Computed values

Task: estimate the r2SCAN meta-GGA result for LiEuAs2O7 (P1).
Answer: magnetisation 0.44 T

Task: estimate the r2SCAN meta-GGA result for Sn3Ge (P-4m2, No. 115).
Answer: permittivity at 633 nm (ε1) 12 and permittivity at 633 nm (ε2) 14

Task: estimate the r2SCAN+rVV10 result for C28H29NO5 (P1, No. 1).
Answer: mean Bader basin volume (C) 9.3 Å³, mean Bader basin volume (H) 6.5 Å³, mean Bader basin volume (O) 14.8 Å³ and mean Bader basin volume (N) 10.5 Å³

Q: What does r2SCAN meta-GGA give for Np3PaCs2O12 (P-1, No. 2)?
A: The electron mass (along [10−1]) is 1.9 m_e.